{"formula": "YScAuAg", "sg": "F-43m", "xc": "r2SCAN+D3(BJ)-ATM", "calculated bandgap [eV]": 0.00}
{"formula": "AgAuZr2", "sg": "I4/mmm", "xc": "DFT-PBEsol", "calculated bandgap [eV]": 0.00}
{"formula": "SnPb2S3(100)", "sg": "Immm", "case": "8.3 Å slab", "xc": "DFT-r2SCAN", "calculated bandgap [eV]": 1.38}
{"formula": "SnCu2S3(110)", "sg": "Cmc21", "case": "11.4 Å slab", "xc": "PBEsol+D3(BJ)", "calculated bandgap [eV]": 0.31}
{"formula": "Ni5Ta(110)", "sg": "C2/m", "case": "12.8 Å slab", "xc": "DFT-r2SCAN", "calculated bandgap [eV]": 0.00}
{"formula": "MnRbCs2O4", "sg": "Imm2", "xc": "HISS", "calculated bandgap [eV]": 4.56}
{"formula": "PtSrAs", "case": "(11-20) surface slab, thickness t ≈ 11 Å (ordered-cell indices), Ca substitution at the outermost Sr sites", "xc": "DFT-HSE06", "calculated bandgap [eV]": 0.00}
{"formula": "PtNi2", "sg": "C2/m", "case": "(100) surface, 7.7 Å film", "xc": "DFT-PBEsol", "calculated bandgap [eV]": 0.00}
{"formula": "Cs2GeF2Cl4(100)", "sg": "I4/mmm", "case": "3.5 Å slab", "xc": "DFT-HSE06", "calculated bandgap [eV]": 5.08}
{"formula": "Cs2Li3Br5", "sg": "C2/m", "case": "(010) surface, 8.7 Å film", "xc": "DFT-PBEsol", "calculated bandgap [eV]": 4.30}
{"formula": "CdCa2Sb2", "sg": "Pnma", "xc": "WC", "calculated bandgap [eV]": 0.23}
{"formula": "AlGa4InP4Sb2", "sg": "Cm", "xc": "evGW0@r2SCAN", "calculated bandgap [eV]": 0.82}